Calculated properties

Q: What does HSE06 on r2SCAN geometries (VASP) give for Sc_C at the (111) intrinsic stacking fault in C [Fd-3m] (charge -1, relative to its site in the bulk) (remark: not checked against measurements)?
A: The E_seg (hexagonal stacking, 0.3 Å from the fault midplane) is -1.010 eV and the E_seg (hexagonal stacking, 1.8 Å from the fault midplane) is 0.002 eV.

Q: What does LAK on r2SCAN geometries give for an O atom (bonded to 2 In and 2 Zn; 3.88 Å from the defect) at interstitial H (charge +1; as a hydroxyl; nearest metals Ga at 2.3 Å, In at 2.5 Å, In at 2.8 Å, In at 3.1 Å and Zn at 3.2 Å) in amorphous phase of InGaZnO4 (3 K/ps quench) (remark: such values missed their lab check; a learned potential made the glass)?
A: The ¹⁷O quadrupolar coupling constant C_Q is 1.12 MHz.

Task: estimate the LAK on r2SCAN geometries result for an O atom (bonded to 1 In and 3 Ga; to 1 In and 2 Ga without the defect; 2.48 Å from the defect) at an O vacancy holding one H (charge -1; as H on metal; the missing O was bonded to 3 Ga; nearest metals Ga at 1.5 Å, Ga at 1.6 Å, Ga at 2.1 Å, Ga at 2.7 Å and Ga at 3.4 Å) in amorphous 1:4:1 indium-gallium-zinc oxide (remark: such values missed their lab check; a learned potential made the glass; metals trap two of the electrons, and in HSE06 such forms are almost never as stable as charge +1).
Answer: ¹⁷O quadrupolar coupling constant C_Q 3.11 MHz

Task: estimate the HISS result for a substitutional As impurity at the Si site in beta-Si3N4 (net spin 0 μB at charge +1 and 1 μB at charge 0) (remark: one charge is never the lowest (negative U); this method missed its lab check).
Answer: (0/+1) defect level above the top of the valence band 4.34 eV and donor ionization energy (0/+1) 2.29 eV

Task: estimate the PBEsol on r2SCAN+rVV10 geometries result for a slab model of the tetragonal ZrO2 (100) surface (P42/nmc, free-standing, 8 cation layers) (indexed on a 3.6 × 3.6 × 5.2 Å cell, with 1 × (O replaced by 2 Cl) on each face per 37 Å² cell) (remark: not checked against measurements; rough, as the bare film leaves this phase).
Answer: E_sub per substitution of 2 Cl for one O on the pristine slab, using HCl and producing H2O (negative when energetically favoured) -1.686 eV

Task: estimate the DFT (PBEsol) result for an anatase TiO2 supercell of 12 formula units containing 3 substitutional Sc (Ti site) and 1 interstitial Sc (lowest arrangement found, stress-free, space group P1, the ideal anatase cell's axes a ≤ b) (remark: the same calculation in PBEsol on the r2SCAN+rVV10 structure missed its lab check).
Answer: a-axis high-frequency permittivity ε_∞ 5.82, ε^∞_bb 5.57 and optical-frequency dielectric constant for E ∥ c 5.41

Task: estimate the scalar-relativistic MP2 result for a single gas-phase pair of neutral Ti and Tc atoms (lowest electronic state found, head-on collision, by centre-of-mass energy) (remark: not checked against measurements; less sure, as one determinant describes the pair poorly).
Answer: r_min(E = 300 eV) 0.796 Å

Task: estimate the RPBE//rev-vdW-DF2 result for atomic C adsorbed on Ru(0001) precovered with 3.9 O per nm² (1.02 nm² cell) (remark: the same calculation in rev-vdW-DF2 missed its lab check on clean surfaces).
Answer: formation energy (reference species: CH4(g), H2(g)) 2.19 eV and coverage-induced change in adsorption energy from the clean surface (positive if weaker) 0.73 eV